First-principles data

With HSE06, we obtain for rhombohedral MnTiCl6 (R-3) (+1.12% shear strain between [11-20] and [0001]) a magnetic moment of 0.6 μB/atom. Calculations on tetragonal Zr4MoC4 (I4/m) with r2SCAN yield a bulk modulus of 204 GPa. With SevenNet-0 (machine-learned potential), we obtain for cubic ZrRuCo4 (F-43m) (-2% biaxial strain in the (001) plane) an energy relative to the unstrained cell of 6.992 meV/atom and a mean in-plane stress, positive in tension of -4.486 GPa. With HSE06, we obtain for RbBiV2O6 (I-42m) a calculated band gap of 0.0 eV. With r2SCAN0, we obtain for triclinic K2CaTiSe4 (P-1) (P-1 order) a calculated band gap of 2.8 eV. With EAM (force field), we obtain for tetragonal Ta2Pt (I4/mcm) a lowest optical phonon at the zone centre (negative if imaginary) of 51.59 cm⁻¹. Calculations on orthorhombic Au2GaPb2 (Cmc21) with PBEsol yield a lowest optical phonon at the zone centre (negative if imaginary) of 11.07 cm⁻¹. Calculations on orthorhombic Fe5Ni6Al (Immm) (+1.5% uniaxial strain along [001]) with r2SCAN yield a magnetic moment of 1.4 μB/atom.